Simulation summary

Q: What does r2SCAN meta-GGA give for the (010) facet of Nb11Mo (Cmmm) (20.8 Å thick)?
A: The calculated energy band gap is 0.0 eV.

Task: estimate the HSE06 hybrid DFT result for the (110) surface of NpTe (Pm-3m) (10.4 Å film) (remark: doubtful: the run may have ended in a false, metastable or unconverged electronic or spin state).
Answer: maximum local spin moment 4.431 μ_B

Task: estimate the HSE06 hybrid DFT result for the (100) surface of Ti4CrGa3 (I4/mmm) (6.4 Å film).
Answer: E_vac − EF 4.6 eV

Task: estimate the PBEsol+SOC result for Li3NdBi2 (P-3m1).
Answer: N(E) within ~0.2 eV of EF 0.790 states/eV per atom, maximum local spin moment 3.090 μ_B and maximum absolute m_orb over all atomic sites 2.156 μ_B